Calculated properties

MoNiCu2 (P4mm) by HSE12s -> density of states within about 0.2 eV of the Fermi level 0.478 states/eV per atom, mean Fermi velocity 5.069 10⁵ m/s
K2HgGeI6 (R3), Cd at the Hg position (Cd(Hg)), site fraction 1/4 by DFT-r2SCAN -> lattice constant a 8.323 Å, lattice constant c 22.04 Å, mean distance from the doped site to its 3 nearest neighbours 2.875 Å, change in volume per atom -4.614 %
Ti3MoCu2 (P4/mmm), (110) facet, 6.7 Å thick by DFT-HSE06 -> work function 4.31 eV
In2Ga2Al3Sb7 (Imm2) by DFT-PBEsol -> computed widest gap near the Fermi level 0.409 eV, computed gap between filled and empty levels 0.409 eV
Mo3CoNi2Si3 (Imm2) by DFT-r2SCAN -> lattice constant a 3.708 Å, lattice constant b 4.054 Å, lattice constant c 17.07 Å, density 7.096 g/cm³, mean distance to the nearest neighbour 2.372 Å, shortest distance between two atoms 2.346 Å
KGdS2 (R-3m), (11-20) surface, 4.0 Å film by DFT-r2SCAN -> electron affinity 2.12 eV
AcZnPO (R-3m), neutral H interstitial, 32-atom cell, from the pure elements by DFT-r2SCAN -> formation energy 1.55 eV
γ-Ni2SiO4, Fe at the Ni position (Fe(Ni)), site fraction 1/8 by DFT-HSE06 -> substitution energy -0.13 eV
TiSi3O8 (P3), neutral O vacancy defect (Vac(O)) (site 1 of 4), relative to the pure elements, supercell of 36 atoms by MACE-MPA-0 (machine-learned potential) -> formation energy 5.92 eV
SnSi2Ge3 (Cmc21), (110) facet, film thickness: 7.9 Å, termination: H by HSE12s (remark: doubtful: this k-mesh is coarse for a metal) -> electron affinity 3.07 eV
TiSn4S5Se5 (Cm), freestanding sheet, number of layers: 1 by r²SCAN+rVV10 (remark: doubtful) -> ionization energy 6.23 eV
HfS (I41md) by PET-OMat-S (machine-learned potential) -> formation energy -1.45 eV per atom